Formula	Case	Theory	Remark	Result
bare (0001) surface of α-Al2O3	surface O atom (bonded to 3 Al, and to Si of the adsorbate; 0.1 Å above the adsorbate-free surface's top heavy atom) beside the adsorbed product of the step SiMe3(NMe2) → SiMe3* + NMe2*, surface coverage 0.73 nm⁻²	PBEsol ΔSCF on r2SCAN+rVV10 geometries	its lab check passed, but had no case like this; the product may have lower forms	O 1s XPS peak position on a binding-energy scale zeroed at the adsorbate-free surface's vacuum level and calibrated with one measured line 536.63 eV; XPS chemical shift of O 1s from the substrate component 1.17 eV
hydroxylated monoclinic HfO2(-111), with 2.3 terminal OH and 2.3 bridging OH per nm²	surface O atom (bonded to 3 Hf, and to Ru of the adsorbate; 1.6 Å below the adsorbate-free surface's top heavy atom) beside the adsorbed product of the step O-H* + Ru(EtCp)(dmpd) → O-Ru(EtCp)* + Hdmpd (dmpd = 2,4-dimethylpentadienyl), coverage 0.76 per nm²	HSE06 ΔSCF on r2SCAN+rVV10 geometries	its lab check passed, but had no case like this; the product may have lower forms	O 1s XPS peak position on a binding-energy scale zeroed at the adsorbate-free surface's vacuum level and calibrated with one measured line 535.01 eV; XPS chemical shift of O 1s from the substrate component -0.19 eV
(101)-oriented α-cristobalite SiO2 with surface concentrations of 2.4 × 10¹⁴ OSi(CH3)3/cm² and 2.4 × 10¹⁴ OH/cm²	O atom (in C2H4O; bonded to C, and to Si of the surface; accepting an H bond from O) of reacted MeCHO (turned into C3H7O (with CH3 from the slab, on Si)), surface coverage 0.61 nm⁻²	r2SCAN ΔSCF on r2SCAN+rVV10 geometries	its lab check passed, but had no case like this; one of several forms of this termination; other products may be lower	O 1s XPS peak position on a binding-energy scale zeroed at the adsorbate-free surface's vacuum level and calibrated with one measured line 536.95 eV; XPS chemical shift of O 1s from the substrate component -0.32 eV; initial-state contribution to the O 1s core-level shift relative to the substrate peak -0.08 eV; O 1s XPS shift due to final-state effects, measured from the substrate's own peak -0.24 eV
adsorbate-free Cu(111)	O atom (bonded to 3 Cu of the surface) of reacted N2O (split into N2 (on Cu) and O (on Cu)), surface coverage 1.14 nm⁻²	RPBE ΔSCF on r2SCAN+rVV10 geometries	other products may be lower	O 1s BE (vs. EF, one-point calibration to experiment) 528.84 eV
bare wurtzite ZnO(10-10)	surface O atom (bonded to 2 Zn, and to Hf of the adsorbate; 0.2 Å below the adsorbate-free surface's top heavy atom) beside the adsorbed product of the step Hf(NMe2)3* → Hf(NMe2)2* + NMe2* (earlier: Hf(NMe2)4 dissociates at its bond to NMe2), coverage 0.75 per nm²	r2SCAN ΔSCF on r2SCAN+rVV10 geometries	its lab check passed, but had no case like this; the product may have lower forms	O 1s XPS peak position on a binding-energy scale zeroed at the adsorbate-free surface's vacuum level and calibrated with one measured line 535.74 eV; XPS chemical shift of O 1s from the substrate component 0.28 eV; initial-state contribution to the O 1s core-level shift relative to the substrate peak 0.13 eV; O 1s XPS shift due to final-state effects, measured from the substrate's own peak 0.15 eV
adsorbate-free Mo(110)	O atom (in MoO2; bonded to Mo, and to 2 Mo of the surface) of the adsorbed product of the step MoO2Cl* → MoO2* + Cl* (earlier: MoO2Cl2 dissociates at its bond to Cl), surface coverage 0.89 nm⁻²	PBEsol ΔSCF on r2SCAN+rVV10 geometries	its lab check passed, but had no case like this; the product may have lower forms	O 1s BE (vs. EF, one-point calibration to experiment) 530.51 eV
clean NiAl(110) surface	O atom (bonded to C) of intact adsorbed CO, surface coverage 1.08 nm⁻²	RPBE ΔSCF on r2SCAN+rVV10 geometries	its lab check passed, but had no case like this	O 1s BE (vs. EF, one-point calibration to experiment) 532.35 eV